{"compound": "chalcopyrite CdSiAs2", "space_group": "I-42d", "method": "PBEsol", "average electron effective mass [m_e]": 0.05}
{"compound": "tetragonal Mg5SeTe4", "space_group": "I-4", "method": "PBEsol+D3", "average electron effective mass [m_e]": 0.17}
{"compound": "monoclinic As4S3Se2", "space_group": "C2/c", "method": "r2SCAN+D3(BJ)", "average electron effective mass [m_e]": 0.54}
{"compound": "triclinic C7H10Se5", "space_group": "P1", "method": "BEEF-vdW", "remark": "doubtful", "average electron effective mass [m_e]": 3.18}
{"compound": "rhombohedral HfPbS3", "space_group": "R3c", "system": "-1.6% biaxial strain parallel to (0001)", "method": "LDA", "average electron effective mass [m_e]": 0.37}
{"compound": "rhombohedral BaI6K2Sn", "space_group": "R3", "system": "1 GPa", "method": "HSE06", "average electron effective mass [m_e]": 0.96}
{"compound": "tetragonal HfO6Pb2Sn", "space_group": "P4/mmm", "method": "rSCAN", "average electron effective mass [m_e]": 0.30}
{"compound": "NaLiMoO4", "space_group": "I-4", "method": "HSE06", "average electron effective mass [m_e]": 2.99}
{"compound": "sanmartinite (O4WZn)", "system": "10 GPa", "method": "r²SCAN", "average electron effective mass [m_e]": 1.45}
{"compound": "trigonal Al2AsBN2", "space_group": "P3m1", "method": "r2SCAN-L", "average electron effective mass [m_e]": 0.29}
{"compound": "tetragonal C4CoHgN4Se4", "space_group": "I-4", "system": "-0.8% biaxial strain parallel to (001)", "method": "HSE06", "average electron effective mass [m_e]": 3.96}
{"compound": "LuInOSe2", "space_group": "P4/nmm", "method": "PBEsol", "average electron effective mass [m_e]": 0.12}
{"compound": "orthorhombic Mg2N4PTi", "space_group": "Fmm2", "method": "r²SCAN", "remark": "doubtful", "average electron effective mass [m_e]": 1.32}
{"compound": "tetragonal CdTe", "space_group": "P42/mnm", "method": "GLLB-SC", "average electron effective mass [m_e]": 0.10, "measured": "CdTe (zincblende, F-43m): electron mass = 0.11 m_e (300 K)"}
{"compound": "triclinic BaGeK2SSe3", "space_group": "P1", "system": "constrained to the BaAg2GeSSe3 lattice", "method": "r²SCAN", "average electron effective mass [m_e]": 0.45}
{"compound": "orthorhombic CdK2SiTe4", "space_group": "Fmm2", "system": "+2.25% biaxial strain parallel to (010)", "method": "PBEsol", "remark": "doubtful: the k-points may have missed a band edge, or a crossing of bands", "average electron effective mass [m_e]": 0.50}
{"compound": "orthorhombic La2O6W", "space_group": "Pmn21", "system": "-1.5% biaxial strain parallel to (001)", "method": "HISS", "average electron effective mass [m_e]": 1.40}
{"compound": "cubic AuF6P", "space_group": "F-43m", "method": "PBEsol", "average electron effective mass [m_e]": 0.56}
{"compound": "hexagonal Mo2Se6W", "space_group": "P-6m2", "method": "GFN1-xTB (tight binding)", "remark": "doubtful: it relaxed to a cell whose proportions differ from the given one's by over 8%", "average electron effective mass [m_e]": 1.12}
{"compound": "CaMg5Se6", "space_group": "C2/m", "system": "-0.8% biaxial strain in the (100) plane", "method": "WC", "average electron effective mass [m_e]": 0.34}
{"compound": "rhombohedral Cl3H4NSn", "space_group": "R3", "method": "PBEsol+D3(BJ)", "remark": "doubtful: it relaxed to a cell whose proportions differ from the given one's by over 8%", "average electron effective mass [m_e]": 0.43}
{"compound": "rhombohedral AgAs2K5", "space_group": "R-3m", "method": "PBEsol", "average electron effective mass [m_e]": 0.18}
{"compound": "orthorhombic AgLiP2Sr2", "space_group": "Pmm2", "method": "HSE06", "remark": "doubtful", "average electron effective mass [m_e]": 0.66}
{"compound": "orthorhombic P2S3", "space_group": "Pnma", "method": "r2SCAN+D3(BJ)", "average electron effective mass [m_e]": 0.35}